Simulation summary

PBEsol ΔSCF on r2SCAN+rVV10 geometries gives a C atom (in C3H11AlNO3; bonded to 3 H and N; one of 3 alike) of the adsorbed product of the step O-AlH2(NMe3)* + O3 → O-AlH(NMe3)(OOOH)* (earlier: AlH3(NMe3) binds at O-H and loses H as H2) on silanol-terminated SiO2 (α-cristobalite, (101) face) with 4.9 single ≡Si–OH sites per nm² (at a coverage of 0.61/nm²) (remark: not checked against measurements; the product may have lower forms) a core-level C 1s binding-energy shift (relative to C bonded to 3 H and N in gaseous AlH3(NMe3)) of 0.09 eV.
PBEsol ΔSCF on r2SCAN+rVV10 geometries predicts that a C atom (bonded to 2 H, N and C; one of 8 alike) of intact adsorbed Hf(NEt2)4 on non-crystalline Al2O3 carrying 7.2 OH per nm² of surface (at a coverage of 0.45/nm²) (remark: not checked against measurements; one small patch, and a learned potential made the glass; the surface is metastable, as it has a lower form; at best metastable, as a reacted form is lower) has a core-level C 1s binding-energy shift (relative to C bonded to 2 H, N and C in gaseous Hf(NEt2)4, a mean over 8 such atoms) of -0.87 eV.
r2SCAN ΔSCF on r2SCAN+rVV10 geometries gives a C atom (in a molecule with no bond to the surface; bonded to H, 2 C and Ru; one of 8 alike) of intact adsorbed Ru(EtCp)2 on non-crystalline HfO2 carrying 6.7 OH per nm² of surface (at a coverage of 0.84/nm²) (remark: not checked against measurements; one small patch, and a learned potential made the glass) a core-level C 1s binding-energy shift (relative to C bonded to H, 2 C and Ru in gaseous Ru(EtCp)2, a mean over 8 such atoms) of -0.67 eV, an initial-state part of the C 1s shift (relative to C bonded to H, 2 C and Ru in gaseous Ru(EtCp)2, a mean over 8 such atoms) of 0.23 eV and a final-state (screening) part of the C 1s shift (relative to C bonded to H, 2 C and Ru in gaseous Ru(EtCp)2, a mean over 8 such atoms) of -0.90 eV.
r2SCAN ΔSCF on r2SCAN+rVV10 geometries gives a C atom (bonded to H, 2 C and Ru; one of 4 alike) of intact adsorbed tricarbonyl(1,3-cyclohexadiene)ruthenium on bare (100) face of TiN (at a coverage of 0.86/nm²) (remark: not checked against measurements; the hole is probably overscreened in this small cell; a charge-transfer final state, so the main line may lie higher) a core-level C 1s binding-energy shift (relative to C bonded to H, 2 C and Ru in gaseous Ru(chd)(CO)3, a mean over 4 such atoms, after adding the adsorbate-free surface's work function) of -3.09 eV and a final-state (screening) part of the C 1s shift (relative to C bonded to H, 2 C and Ru in gaseous Ru(chd)(CO)3, a mean over 4 such atoms, after adding the adsorbate-free surface's work function) of -2.11 eV.
PBEsol ΔSCF on r2SCAN+rVV10 geometries gives a C atom (bonded to H and 2 O, and to Al of the surface) of intact adsorbed HCOOH on bare Al(111) surface (at a coverage of 0.91/nm²) (remark: not checked against measurements) a core-level C 1s binding-energy shift (relative to C bonded to H and 2 O in gaseous HCOOH, after adding the adsorbate-free surface's work function) of -4.98 eV.
r2SCAN ΔSCF on r2SCAN+rVV10 geometries gives a C atom (bonded to O and 2 C, and to O of the surface) of intact adsorbed hexafluoroacetylacetone (enol) on In2O3(111) (bixbyite, clean surface) (at a coverage of 0.56/nm²) (remark: not checked against measurements) a core-level C 1s binding-energy shift (relative to C bonded to O and 2 C in gaseous Hhfac, 1.23, 1.43 and 1.54 Å from its heavy neighbours) of -0.89 eV, an initial-state part of the C 1s shift (relative to C bonded to O and 2 C in gaseous Hhfac, 1.23, 1.43 and 1.54 Å from its heavy neighbours) of 0.34 eV and a final-state (screening) part of the C 1s shift (relative to C bonded to O and 2 C in gaseous Hhfac, 1.23, 1.43 and 1.54 Å from its heavy neighbours) of -1.23 eV.
PBEsol ΔSCF on r2SCAN+rVV10 geometries gives a C atom (in C6H7N; bonded to 2 C and N) of reacted aniline (bonded to the surface, from which H2S came loose) on zinc-blende ZnS(110) with 1 H2S per top Zn (⅓ dissociated into SH and H) (at a coverage of 0.82/nm²) (remark: not checked against measurements; the surface is metastable, as it has a lower form; other products may be lower) a core-level C 1s binding-energy shift (relative to C bonded to N and 2 C in gaseous aniline) of -0.80 eV.
HSE06 ΔSCF on r2SCAN+rVV10 geometries predicts that a C atom (in C2H5; bonded to 2 H and C, and to Al of the surface) of reacted GaEt3 (split into C4H10Ga (on Al and N) and C2H5 (on Al)) on bare (10-10) face of AlN (at a coverage of 1.08/nm²) (remark: not checked against measurements; other products may be lower) has a core-level C 1s binding-energy shift (relative to C bonded to 2 H, C and Ga in gaseous GaEt3) of -1.81 eV.
RPBE ΔSCF on r2SCAN+rVV10 geometries gives a C atom (in C12H13Ru; bonded to H, 2 C and Ru; one of 5 alike) of reacted (benzene)(1,3-cyclohexadiene)ruthenium (split into C12H13Ru (on Al and Ru) and H (on Ru)) on bare RuAl(110) (coverage 1.00 per nm²) (remark: not checked against measurements; other products may be lower) a core-level C 1s binding-energy shift (relative to C bonded to H, 2 C and Ru in gaseous Ru(C6H6)(chd), a weighted mean over 8 such atoms, after adding the adsorbate-free surface's work function) of -0.99 eV.
PBEsol ΔSCF on r2SCAN+rVV10 geometries predicts that a C atom (in C7H10Pt; bonded to H and 2 C, and to 2 Co of the surface) of reacted Pt(MeCp)Me3 (split into C7H10Pt (on Co) and 2 × CH3 (on Co)) on bare Co(0001) (coverage 1.19 per nm²) (remark: not checked against measurements; other products may be lower) has a core-level C 1s binding-energy shift (relative to C bonded to H, 2 C and Pt in gaseous Pt(MeCp)Me3, a mean over 2 such atoms, after adding the adsorbate-free surface's work function) of -0.85 eV.
RPBE ΔSCF on r2SCAN+rVV10 geometries gives a C atom (in C9H21O3Ti; bonded to H, O and 2 C; one of 3 alike) of reacted Ti(OiPr)4 (split into C9H21O3Ti (on Mo and O) and C3H7O (on Mo)) on p(2×1)-O/Mo(110) (0.5 ML, threefold hollow) (at a coverage of 0.55/nm²) (remark: not checked against measurements; other products may be lower) a core-level C 1s binding-energy shift (relative to C bonded to H, O and 2 C in gaseous Ti(OiPr)4, after adding the adsorbate-free surface's work function) of -0.68 eV.
CCSD(T) with a fixed core hole on r2SCAN+rVV10 geometries gives a C atom (bonded to 2 H, O and C; one of 2 alike) of gaseous tetrahydrofuran (THF) (isolated molecule) a core-level C 1s binding-energy shift (relative to C bonded to 4 H in gaseous CH4) of 1.09 eV.
PBEsol ΔSCF on r2SCAN+rVV10 geometries predicts that a C atom (bonded to 3 H and C; one of 2 alike) of intact adsorbed iPrOH on fluorinated anatase TiO2(101), with 5.2 terminal F and 5.2 bridging F per nm² (at a coverage of 0.86/nm²) (remark: not checked against measurements) has a core-level C 1s binding-energy shift (relative to C bonded to 3 H and C in gaseous iPrOH, a mean over 2 such atoms) of 0.27 eV.
RPBE ΔSCF on r2SCAN+rVV10 geometries predicts that a C atom (in C9H17N2Zr; bonded to 3 H and N; one of 4 alike) of reacted ZrCp(NMe2)3 (split into C9H17N2Zr (on Ir) and C2H6N (on Ir)) on bare Ir(111) surface (at a coverage of 0.98/nm²) (remark: not checked against measurements; other products may be lower) has a core-level C 1s binding-energy shift (relative to C bonded to 3 H and N in gaseous ZrCp(NMe2)3, after adding the adsorbate-free surface's work function) of -0.21 eV.
HSE06 ΔSCF on r2SCAN+rVV10 geometries gives a C atom (bonded to 2 H, C and S) of intact adsorbed EtSH on bare β-Ga2O3(010) (coverage 0.73 per nm²) (remark: not checked against measurements; the surface is metastable, as it has a lower form; at best metastable, as a reacted form is lower) a core-level C 1s binding-energy shift (relative to C bonded to 2 H, C and S in gaseous EtSH) of 0.24 eV.
RPBE ΔSCF on r2SCAN+rVV10 geometries predicts that a C atom (in C4CoO4; bonded to O and Co; C-O 1.14 Å, C-Co 1.79 Å; one of 2 alike) of reacted Co2(CO)8 (split into 2 × C4CoO4 (on Co and Si)) on Si-terminated bare CoSi2(111) surface (outermost trilayer Si-Co-Si) (at a coverage of 0.91/nm²) (remark: not checked against measurements; other products may be lower) has a core-level C 1s binding-energy shift (relative to C bonded to O and Co in gaseous Co2(CO)8, a mean over 6 such atoms, after adding the adsorbate-free surface's work function) of -2.40 eV.
PBEsol ΔSCF on r2SCAN+rVV10 geometries predicts that a C atom (in C6H6N; bonded to N and 2 C) of the adsorbed product of the step OH* + aniline → NHPh* + H2O on hydroxylated hexagonal La2O3(0001) surface at a coverage of 10.0 OH nm⁻² (at a coverage of 0.83/nm²) (remark: not checked against measurements; one of several forms of this termination; the surface is metastable, as it has a lower form; the product may have lower forms; a little less sure, as it converged slowly) has a core-level C 1s binding-energy shift (relative to C bonded to N and 2 C in gaseous aniline) of -2.08 eV.
r2SCAN ΔSCF on r2SCAN+rVV10 geometries predicts that a C atom (in CH3; bonded to 3 H, and to Si of the surface) of reacted CH2 (turned into CH3 (with H from the slab, on Si)) on Si(111), with one H on each top Si atom (coverage 0.87 per nm²) (remark: not checked against measurements; other products may be lower) has a core-level C 1s binding-energy shift (relative to C bonded to 4 H in gaseous CH4) of -2.09 eV, an initial-state part of the C 1s shift (relative to C bonded to 4 H in gaseous CH4) of 0.69 eV and a final-state (screening) part of the C 1s shift (relative to C bonded to 4 H in gaseous CH4) of -2.78 eV.
r2SCAN ΔSCF on HSE06 geometries gives a C atom (bonded to 4 Si at 1.80 to 1.91 Å; 1.8 Å from the defect's centre; 0.3 Å into the 4H-SiC from the interface) at a Si dangling bond (backed by three C) (charge +1; 0.6 Å into the 4H-SiC from the interface) in a stack of SiO2/4H-SiC(1-100) (remark: atoms' shifts narrowly missed their lab check; one small model of the interface) a core-level C 1s binding-energy shift (relative to the same atom without the defect) of 1.02 eV.
PBEsol ΔSCF on r2SCAN+rVV10 geometries gives a C atom (bonded to H and 2 C, and to Cu of the surface) of intact adsorbed acetylacetone (enol) on bare Cu(100) surface (at a coverage of 0.99/nm²) (remark: not checked against measurements) a core-level C 1s binding-energy shift (relative to C bonded to H and 2 C in gaseous Hacac, after adding the adsorbate-free surface's work function) of -1.32 eV.
HSE06 ΔSCF on r2SCAN+rVV10 geometries gives a C atom (in C4H10AlO; bonded to 3 H and Al) of the adsorbed product of the step O-H* + AlMe2(OiPr) → O-AlMe(OiPr)* + CH4 on hydroxylated wurtzite ZnO(0001), with 5.6 bridging OH per nm² (coverage 0.92 per nm²) (remark: not checked against measurements; the slab has an unscreened polarization field; the product may have lower forms) a core-level C 1s binding-energy shift (relative to C bonded to 3 H and Al in gaseous AlMe2(OiPr)) of -2.93 eV.
RPBE ΔSCF on r2SCAN+rVV10 geometries gives a C atom (in C2H5Zn; bonded to 3 H and C) of the adsorbed product of the step ZnEt2 → ZnEt* + Et* on W(110), with half a layer of O in threefold hollows (2×1) (coverage 0.88 per nm²) (remark: not checked against measurements; the product may have lower forms) a core-level C 1s binding-energy shift (relative to C bonded to 3 H and C in gaseous ZnEt2, after adding the adsorbate-free surface's work function) of -1.08 eV.
r2SCAN ΔSCF on r2SCAN+rVV10 geometries predicts that a C atom (bonded to O and 2 C, and to Ge of the surface) of intact adsorbed acetone on adsorbate-free Ge(100) with buckled Ge-Ge dimers in a p(2×2) arrangement (at a coverage of 0.78/nm²) (remark: not checked against measurements) has a core-level C 1s binding-energy shift (relative to C bonded to O and 2 C in gaseous acetone) of -3.79 eV, an initial-state part of the C 1s shift (relative to C bonded to O and 2 C in gaseous acetone) of -0.27 eV and a final-state (screening) part of the C 1s shift (relative to C bonded to O and 2 C in gaseous acetone) of -3.52 eV.
r2SCAN ΔSCF on r2SCAN+rVV10 geometries gives a C atom (in C3H9Si; bonded to 3 H and Si; one of 3 alike) of the adsorbed product of the step O-H* + SiMe3(NMe2) → O-SiMe3* + HNMe2 on β-Si3N4(0001) slab terminated by 6.0 OH and 6.0 NH per square nanometer of surface (at a coverage of 0.67/nm²) (remark: not checked against measurements; the surface is metastable, as it has a lower form; the product may have lower forms) a core-level C 1s binding-energy shift (relative to C bonded to 3 H and Si in gaseous SiMe3(NMe2)) of -0.02 eV.